amorphous Al2O3 with 7.2 OH per nm², surface O atom (bonded to 2 H and Al; donating an H bond to Cl; 0.2 Å below the adsorbate-free surface's top heavy atom) beside reacted SiMe3Cl (split into C3H9Si (on O) and Cl (with no bond to the surface)), coverage 0.90 per nm²
functional: r2SCAN ΔSCF on r2SCAN+rVV10 geometries
remark: its lab check passed, but had no case like this; one small patch, and a learned potential made the glass; the surface is metastable, as it has a lower form; other products may be lower
O 1s core ionization energy (relative to the vacuum level of the surface with no adsorbate, calibrated using one experimental peak): 539.39 eV
O 1s binding energy shift relative to the substrate peak: 3.36 eV
initial-state O 1s chemical shift referenced to the substrate signal: 2.23 eV
O 1s core-level shift from the substrate line (final-state part only): 1.13 eV

hydroxylated m-HfO2(-111) slab with 2.3 singly coordinated and 2.3 bridge-bonded OH groups per nm² of surface, surface O atom (bonded to 3 Hf, and to Hf of the adsorbate; 1.3 Å below the adsorbate-free surface's top heavy atom) beside the adsorbed product of the step O-Hf(NEtMe)3* → O-Hf(NEtMe)(NMeCHMe)* + HNEtMe (earlier: Hf(NEtMe)4 binds at O-H and loses NEtMe as HNEtMe), coverage 0.76 per nm²
functional: PBEsol ΔSCF on r2SCAN+rVV10 geometries
remark: its lab check passed, but had no case like this; the product may have lower forms
O 1s core ionization energy (relative to the vacuum level of the surface with no adsorbate, calibrated using one experimental peak): 535.59 eV
O 1s binding energy shift relative to the substrate peak: 0.24 eV

amorphous SiO2 with 4.1 OH per nm², O atom (in a molecule with no bond to the surface; bonded to C; one of 6 alike) of intact adsorbed Mo(CO)6, coverage 0.69 per nm²
functional: PBEsol ΔSCF on r2SCAN+rVV10 geometries
remark: its lab check passed, but had no case like this; one small patch, and a learned potential made the glass; the surface is metastable, as it has a lower form
O 1s core ionization energy (relative to the vacuum level of the surface with no adsorbate, calibrated using one experimental peak): 539.16 eV
O 1s binding energy shift relative to the substrate peak: 1.00 eV

amorphous InGaZnO4 with 6.9 OH groups/nm², surface O atom (bonded to Ga, and to Si of the adsorbate; 0.4 Å below the adsorbate-free surface's top heavy atom; one of 2 alike) beside the adsorbed product of the step O-H* + O-SiHCl2* → (O)2SiHCl* + HCl (earlier: SiHCl3 binds at O-H and loses Cl as HCl), coverage 0.86 per nm²
functional: HSE06 ΔSCF on r2SCAN+rVV10 geometries
remark: its lab check passed, but had no case like this; one small patch, and a learned potential made the glass; the surface is metastable, as it has a lower form; the product may have lower forms
O 1s core ionization energy (relative to the vacuum level of the surface with no adsorbate, calibrated using one experimental peak): 536.01 eV
O 1s binding energy shift relative to the substrate peak: 1.47 eV